At the HISS level, K4Pt2SeS3 (C2) (remark: doubtful: it includes the strain energy of another functional's geometry) shows a mixing energy relative to K2PtSe2 and K2PtS2 in the Immm structure of 5.064 meV atom⁻¹.